| compound | case | method | remark | result |
|---|---|---|---|---|
| Si<sub>2</sub>H<sub>6</sub> on clean monoclinic ZrO<sub>2</sub>(-111) | molecular adsorption, coverage 0.75 nm⁻² | r2SCAN+rVV10 | at best metastable, as a reacted form is lower in r2SCAN+rVV10 | shortest bond from adsorbate H to surface Zr 2.09 Å; shortest bond from adsorbate Si to surface O 1.72 Å; maximum change in Si–H bond length upon adsorption 0.154 Å; largest Si-Si bond length change upon adsorption 0.066 Å |
| atomic H adsorbed on bare ZrN(100) | coverage 0.73 per nm² | RPBE | the program warned about an electronic state | shortest bond from adsorbate H to surface Zr 1.95 Å |